Calculated properties

formula	space group	measured	theory	remark	result
orthorhombic GaPSe2S2	No. 16	-	an optimally tuned hybrid (PBE-based, with a spin-orbit correction)	-	calculated difference between the minimum direct gap and the fundamental gap with the optimally tuned hybrid functional 0.25 eV
AlB2-type Al2Th	-	-	r2SCAN, from the optical spectrum	-	plasma frequency ωp of the free electrons 2.27 eV
monoclinic Nb6C5	C2/m	-	r²SCAN	-	logarithmic average phonon frequency ω_log in r2SCAN 33.4 meV; defect-free London length λL with the r2SCAN functional 66 nm; ξ_clean (r²SCAN) 108 nm; relative spread of the superconducting gap Δk across the Fermi surface in r2SCAN 46 %; λ⟨ω²⟩ (r2SCAN) 1128 meV²
monoclinic Ni7Co3	No. 12	-	r2SCAN, for the best-conducting or the mean polarisation	above a zero of ε1 at 5.97 eV that is too damped to count	energy of the first plasmon for the polarisation of highest conductivity or averaged over polarisations 11.60 eV
tetragonal copper(I) sulfide	-	Cu2S (chalcocite, P21/c): formation enthalpy = -79.5 kJ/mol (298.15 K)	B3LYP	-	enthalpy of formation -0.28 eV atom⁻¹
As2SO6	P21212	-	r2SCAN+rVV10	-	net spin moment 0.00 μB per atom
rhombohedral Ga2In2HgAs4S	No. 160	-	r2SCAN+rVV10	-	bulk modulus B 64 GPa
tetragonal HfMgSc2	No. 123	-	Eliashberg theory (on r2SCAN's linear response, with PBEsol's spin-orbit correction)	-	ξ_clean (r²SCAN, incl. spin-orbit coupling correction, if any) 480 nm; λ × mean-squared phonon energy from r2SCAN (SOC correction included, if any) 116 meV²; electron-phonon-coupling-weighted log-average phonon energy 13.0 meV